Relaxed structures from a DFT study of Ag at the coincidence interface of Ru(0001) with Si-terminated 3C-SiC(111)

They can include metastable forms and reference structures, such as a clean host or a free molecule. Learned potentials proposed many of the starting structures, and made any amorphous part.

A slab (AgC36Ru84Si36, net moment 7.7 μB), relaxed in r2SCAN with the first 30 atoms held:
157
Lattice="8.1126 4.6838 0 -8.1126 4.6838 0 0 0 35.72" pbc="T T F"
Si 0.049 0.054 14.022
Si -2.673 1.611 14.022
Si 2.736 1.611 14.022
Si -5.365 3.158 14.022
Si 0.044 3.159 14.022
Si 5.453 3.158 14.022
Si -2.655 4.737 14.022
Si 2.754 4.737 14.022
Si 0.032 6.295 14.022
C 0.943 1.608 14.496
C -1.761 6.291 14.496
C 3.647 6.291 14.496
C -1.761 3.169 14.671
C 3.648 3.169 14.671
C -4.466 4.73 14.707
C 0.943 4.73 14.707
C 6.351 4.73 14.707
C 0.943 7.853 14.671
Ru -1.768 1.61 16.535
Ru -5.817 3.943 16.535
Ru -0.408 3.943 16.535
Ru 5 3.943 16.535
Ru -3.108 3.953 16.535
Ru 2.301 3.953 16.535
Ru -4.472 6.295 16.535
Ru 0.937 6.294 16.535
Ru -0.404 8.637 16.535
Ru 0.943 1.608 16.589
Ru -1.761 6.291 16.589
Ru 3.647 6.291 16.589
Ag 3.64 3.154 4.5
Si 0.041 0.045 6.487
Si -2.662 1.607 6.482
Si 2.78 1.666 6.486
Si -5.368 3.17 6.487
Si 0.042 3.17 6.481
Si 5.382 3.169 6.489
Si -2.664 4.73 6.481
Si 2.778 4.671 6.489
Si 0.043 6.292 6.487
C 0.956 1.611 7.062
C -1.761 3.169 7.08
C -4.468 4.743 7.068
C 0.955 4.726 7.068
C 6.342 4.721 7.068
C -1.771 6.3 7.062
C 3.644 6.279 7.061
C 0.943 7.853 7.083
C 3.647 3.169 7.261
Si 0.948 1.611 8.98
Si -1.761 3.169 8.985
Si -4.465 4.737 8.987
Si 0.948 4.727 8.987
Si 6.346 4.727 8.987
Si -1.766 6.294 8.98
Si 3.647 6.286 8.98
Si 0.943 7.853 8.99
Si 3.647 3.169 9.083
C -0.855 1.607 9.591
C -3.567 3.165 9.591
C 1.83 3.165 9.631
C -6.27 4.734 9.597
C -0.861 4.734 9.591
C 4.553 4.745 9.631
C -3.553 6.281 9.631
C 1.849 6.291 9.597
C -0.862 7.849 9.597
Si -0.856 1.608 11.499
Si -3.566 3.166 11.498
Si 1.833 3.166 11.517
Si -6.269 4.734 11.501
Si -0.862 4.733 11.499
Si 4.551 4.741 11.517
Si -3.556 6.284 11.517
Si 1.848 6.291 11.501
Si -0.862 7.85 11.501
C 0.032 0.034 12.11
C -2.644 1.61 12.117
C 2.761 1.604 12.117
C -5.372 3.183 12.11
C 0.03 3.184 12.117
C 5.445 3.184 12.117
C -2.67 4.713 12.117
C 2.735 4.718 12.117
C 0.057 6.289 12.11
Ru -3.102 2.397 18.617
Ru -0.418 2.394 18.618
Ru 2.306 2.397 18.617
Ru -7.165 4.72 18.618
Ru -4.464 4.732 18.621
Ru -1.757 4.72 18.618
Ru 0.945 4.732 18.621
Ru 3.651 4.72 18.618
Ru 6.353 4.732 18.621
Ru -3.122 7.078 18.618
Ru -0.398 7.08 18.617
Ru 2.286 7.078 18.618
Ru -1.757 1.61 20.745
Ru -5.815 3.951 20.746
Ru -3.11 3.951 20.745
Ru -0.407 3.951 20.746
Ru 2.298 3.951 20.745
Ru 5.002 3.951 20.746
Ru -4.461 6.294 20.745
Ru 0.947 6.294 20.745
Ru -0.406 8.635 20.745
Ru 0.946 1.609 20.759
Ru -1.759 6.293 20.759
Ru 3.65 6.293 20.759
Ru -3.106 2.393 22.89
Ru -0.408 2.393 22.89
Ru 2.302 2.393 22.89
Ru -7.166 4.73 22.89
Ru -4.461 4.733 22.895
Ru -1.757 4.73 22.89
Ru 0.947 4.733 22.895
Ru 3.651 4.73 22.89
Ru 6.356 4.733 22.895
Ru -3.112 7.077 22.89
Ru -0.402 7.076 22.89
Ru 2.296 7.077 22.89
Ru -1.755 1.613 25.027
Ru 0.949 1.611 25.026
Ru -5.812 3.953 25.027
Ru -3.106 3.953 25.027
Ru -0.403 3.953 25.027
Ru 2.302 3.953 25.027
Ru 5.005 3.953 25.027
Ru -4.459 6.296 25.027
Ru -1.755 6.295 25.026
Ru 0.949 6.296 25.027
Ru 3.653 6.295 25.026
Ru -0.402 8.637 25.027
Ru -3.105 2.394 27.163
Ru -0.4 2.394 27.163
Ru 2.304 2.394 27.163
Ru -7.161 4.736 27.163
Ru -4.456 4.736 27.165
Ru -1.753 4.736 27.163
Ru 0.952 4.736 27.165
Ru 3.656 4.736 27.163
Ru 6.36 4.736 27.165
Ru -3.104 7.078 27.163
Ru -0.401 7.077 27.163
Ru 2.304 7.078 27.163
Ru -1.752 1.614 29.208
Ru 0.952 1.614 29.211
Ru -5.809 3.956 29.209
Ru -3.103 3.955 29.208
Ru -0.4 3.956 29.209
Ru 2.305 3.955 29.208
Ru 5.008 3.956 29.209
Ru -4.456 6.298 29.208
Ru -1.752 6.297 29.211
Ru 0.953 6.298 29.208
Ru 3.656 6.297 29.211
Ru -0.399 8.639 29.208

A slab (AgC36Ru83Si36, net moment 8.7 μB), relaxed in r2SCAN with the first 30 atoms held:
156
Lattice="8.1126 4.6838 0 -8.1126 4.6838 0 0 0 35.72" pbc="T T F"
Si 0.049 0.054 14.022
Si -2.673 1.611 14.022
Si 2.736 1.611 14.022
Si -5.365 3.158 14.022
Si 0.044 3.159 14.022
Si 5.453 3.158 14.022
Si -2.655 4.737 14.022
Si 2.754 4.737 14.022
Si 0.032 6.295 14.022
C 0.943 1.608 14.496
C -1.761 6.291 14.496
C 3.647 6.291 14.496
C -1.761 3.169 14.671
C 3.648 3.169 14.671
C -4.466 4.73 14.707
C 0.943 4.73 14.707
C 6.351 4.73 14.707
C 0.943 7.853 14.671
Ru -1.768 1.61 16.535
Ru -5.817 3.943 16.535
Ru -0.408 3.943 16.535
Ru 5 3.943 16.535
Ru -3.108 3.953 16.535
Ru 2.301 3.953 16.535
Ru -4.472 6.295 16.535
Ru 0.937 6.294 16.535
Ru -0.404 8.637 16.535
Ru 0.943 1.608 16.589
Ru -1.761 6.291 16.589
Ru 3.647 6.291 16.589
Si 0.041 0.045 6.497
Si -2.661 1.607 6.497
Si 2.747 1.607 6.497
Si -5.367 3.17 6.497
Si 0.042 3.17 6.497
Si 5.45 3.17 6.497
Si -2.663 4.729 6.497
Si 2.745 4.729 6.497
Si 0.043 6.291 6.497
C 0.943 1.607 7.087
C -1.761 3.169 7.093
C 3.647 3.169 7.093
C -4.465 4.73 7.093
C 0.943 4.73 7.093
C 6.352 4.73 7.093
C -1.761 6.291 7.087
C 3.648 6.291 7.087
C 0.943 7.853 7.093
Si 0.943 1.607 8.992
Si -1.761 3.169 8.998
Si 3.647 3.169 8.998
Si -4.465 4.73 8.999
Si 0.943 4.73 8.999
Si 6.352 4.73 8.999
Si -1.761 6.291 8.992
Si 3.648 6.291 8.992
Si 0.943 7.853 8.998
C -0.856 1.608 9.606
C -3.565 3.165 9.606
C 1.843 3.165 9.606
C -6.27 4.733 9.606
C -0.862 4.733 9.606
C 4.546 4.733 9.606
C -3.56 6.292 9.606
C 1.849 6.292 9.606
C -0.861 7.849 9.606
Si -0.856 1.608 11.506
Si -3.565 3.165 11.506
Si 1.843 3.166 11.506
Si -6.27 4.733 11.506
Si -0.862 4.733 11.506
Si 4.547 4.733 11.506
Si -3.56 6.292 11.506
Si 1.848 6.292 11.506
Si -0.861 7.849 11.506
C 0.032 0.034 12.114
C -2.647 1.605 12.114
C 2.762 1.605 12.114
C -5.372 3.183 12.114
C 0.036 3.183 12.114
C 5.445 3.183 12.114
C -2.672 4.718 12.114
C 2.736 4.718 12.114
C 0.058 6.289 12.114
Ru -3.1 2.398 18.617
Ru -0.416 2.396 18.613
Ru 2.308 2.399 18.618
Ru -7.163 4.72 18.618
Ru -4.462 4.734 18.621
Ru -1.754 4.72 18.614
Ru 0.945 4.732 18.616
Ru 3.655 4.721 18.618
Ru 6.356 4.733 18.621
Ru -3.12 7.08 18.618
Ru -0.395 7.081 18.618
Ru 2.29 7.08 18.618
Ru -1.751 1.615 20.741
Ru -5.81 3.955 20.746
Ru -3.103 3.954 20.741
Ru 2.303 3.955 20.741
Ru 5.007 3.954 20.746
Ru -4.457 6.298 20.747
Ru 0.952 6.296 20.742
Ru -0.4 8.637 20.746
Ru 0.951 1.614 20.755
Ru -0.401 3.955 20.759
Ru -1.752 6.295 20.755
Ru 3.657 6.298 20.761
Ru -3.096 2.398 22.902
Ru -0.4 2.399 22.889
Ru 2.309 2.398 22.902
Ru -7.157 4.734 22.887
Ru -4.455 4.737 22.891
Ru -1.749 4.734 22.889
Ru 0.954 4.737 22.894
Ru 3.66 4.734 22.886
Ru 6.362 4.737 22.892
Ru -3.104 7.082 22.887
Ru -0.394 7.08 22.902
Ru 2.305 7.082 22.886
Ru -1.74 1.619 25.025
Ru 0.954 1.618 25.024
Ru -5.801 3.959 25.021
Ru -3.093 3.964 25.025
Ru -0.394 3.959 25.035
Ru 2.309 3.965 25.025
Ru 5.015 3.959 25.021
Ru -4.453 6.304 25.031
Ru -1.748 6.296 25.024
Ru 0.962 6.297 25.025
Ru 3.667 6.303 25.031
Ru -0.392 8.639 25.031
Ru -0.389 2.418 27.143
Ru -1.727 4.733 27.143
Ru 0.948 4.734 27.144
Ru -3.081 2.407 27.165
Ru 2.303 2.407 27.166
Ru -7.147 4.737 27.155
Ru -4.451 4.744 27.156
Ru 3.674 4.744 27.154
Ru 6.37 4.737 27.157
Ru -3.097 7.09 27.154
Ru -0.389 7.07 27.166
Ru 2.32 7.09 27.154
Ru -1.77 1.565 29.209
Ru 0.992 1.566 29.212
Ru -5.796 3.963 29.198
Ru -3.155 3.964 29.209
Ru 2.38 3.964 29.21
Ru 5.021 3.963 29.198
Ru -4.454 6.311 29.204
Ru 3.678 6.31 29.206
Ru -1.774 6.357 29.212
Ru 0.998 6.359 29.21
Ru -0.387 8.634 29.203
Ag -0.388 3.963 29.626
